Crystal, Space group, experiment, Theory, Result
Fe3Co4Be, Im-3m, -, PBE, formation energy per atom -0.10 eV/atom
lithium zirconium nitride Li₂ZrN₂, P-3m1, -, r2SCANh, formation energy per atom -1.33 eV/atom
LuPb₂ intermetallic, Immm, -, r2SCAN, magnetic moment per atom 0.00 μB/atom
ClOF3, P21/c, -, r2SCAN+rVV10, crystal density 2.61 g/cm^3; formation energy ΔE_cp relative to the most competing phases 8 meV/atom; cohesive energy (E_coh) 1.96 eV/atom
manganese molybdenum oxide MnMo₂O₇, P312, -, r2SCAN+U, atomic volume 18.9 Å³/atom
AsLaS, P4/nmm, -, r2SCAN, magnetic moment per atom 0.00 μB/atom
calcium nickel gallium oxide CaNi₂GaO₆, C2/m, -, HSE06, theoretical minimum direct band gap 0.70 eV
Sr2PbO4-type Cd₂O₄Sn, -, -, r2SCAN, formation energy per atom -1.55 eV/atom
SnGeI4F4, Cmmm, -, r2SCAN+rVV10, atomic volume 26.9 Å³/atom
cesium silver zirconium telluride Cs₂Ag₂ZrTe₄, C222, -, PBE, magnetic moment per atom 0.00 μB/atom
BO₄V₂, Fd-3m, -, r2SCAN+U, crystal density 4.97 g/cm^3; DOS at E_F 0.10 per eV per atom
lanthanum nickel rhodium oxide La₂NiRhO₆, P2₁/c, -, r2SCAN, formation energy per atom -2.44 eV/atom
strontium silver silicide Sr₂AgSi₃, Fmmm, -, r2SCAN, atomic volume 23.9 Å³/atom
niobium germanide Nb₃Ge₂, P4/mbm, -, r2SCAN, crystal density 8.41 g/cm^3; formation energy ΔE_cp relative to the most competing phases 35 meV/atom; cohesive energy (E_coh) 5.90 eV/atom; DOS at E_F 0.61 per eV per atom
Sb6O13, C2, "Sb6O13 (Fd-3m): formation enthalpy = -2806.8 kJ/mol, or -1.5311 eV/atom (298 K)", r2SCAN+D3, formation energy per atom -1.46 eV/atom
La2IrPtAs2, P-3m1, -, r2SCAN, magnetic moment per atom 0.00 μB/atom